First-principles data

Formula; Symmetry; System; Theory; Remark; Result
MgLaAu4Zn2; R-3m; -; AM05; -; density of states within about 0.4 eV of the Fermi energy 0.421 states/eV per atom
cesium mercury fluoride Cs2HgF4; I4/mmm, #139; (001) face, t_film = 7.1 Å; r²SCAN-L; -; VBM depth below vacuum 4.77 eV
intermetallic Au5Sn; R32, #155; Ni_{Sn}, 1/4 substitution; r2SCAN meta-GGA; doubtful; substitution energy E_sub 0.81 eV
zirconium chromium boride ZrCrB; P4/nmm, #129; neutral V_{Zr}, 24 atoms per supercell; r2SCAN meta-GGA; -; "density of states within about 0.4 eV of the Fermi energy 0.533 states/eV per atom; spin polarization ratio near the Fermi energy 0.14 %; largest local spin magnetic moment μ_spin 0.201 Bohr magnetons"
Cs2TeCl4I2; I4/mmm, #139; neutral V_{Te}, 36-atom cell, chemical potentials of the pure elements; DFT-LDA; doubtful: it includes the strain energy of another functional's geometry; defect formation enthalpy ΔHf 4.79 eV
intermetallic Ba2NiCu (11-20); R3m, #160; t_film = 4.3 Å; DFT-LDA; -; work function 1.78 eV
L12 MnPd3 (111); Pm-3m, #221; t_film = 8.9 Å; HSE06 hybrid DFT; doubtful: it includes the strain energy of another functional's geometry; specific surface energy 1.28 J/m²
yttrium platinum telluride Y2PtTe; -; (11-20) film, thickness t ≈ 10 Å (ordered-cell indices), Sn substitution at the outermost Pt sites; HSEsol+SOC; -; density of states within about 0.2 eV of the Fermi energy 0.423 states/eV per atom
terbium iridium boride TbIr2B2; Fddd, #70; (100) face, t_film = 8.7 Å; GGA-PBEsol; -; specific surface energy 2.06 J/m²
intermetallic Pt2Ni2Cu2Al9; P-3m1, #164; Zn_{Al} (next to 6 Ni), 1/27 substitution; r2SCAN meta-GGA; -; density of states within about 0.4 eV of the Fermi energy 0.206 states/eV per atom
tin platinum oxide SnPtO4; -; neutral V_{Sn} in a sheet, 36 atoms per supercell; GGA-PBEsol; doubtful: two programs disagree under PBEsol; calculated width of the largest electronic gap close to EF 1.372 eV
Al3In2As2Sb3; Cm, #8; -; vdW-DF2; doubtful: it includes the strain energy of another functional's geometry; mixing energy relative to In5As2Sb3 and Al5As2Sb3 in the Cm structure 6.577 meV/atom
SrIr2B2; Fddd; Ga substituting for B, 1 in 12; optB88-vdW; doubtful: it includes the strain energy of another functional's geometry; substitution energy E_sub 1.01 eV
potassium technetium chloride KTcCl3; Cc, #9; S_{Cl} (site 1 of 6), 1/24 substitution; r²SCAN+rVV10; -; "net spin magnetisation per cell 1 Bohr magnetons; largest local spin magnetic moment μ_spin 0.430 Bohr magnetons"
lanthanum yttrium germanide LaYGe3; Cmcm, #63; -; PET-MAD-S 1.6 (machine-learned potential); -; E_f -0.85 eV atom⁻¹
rubidium iridium oxide Rb3IrO4; I4/mmm, #139; -; HSE06 hybrid DFT; doubtful; calculated width of the largest electronic gap close to EF 1.571 eV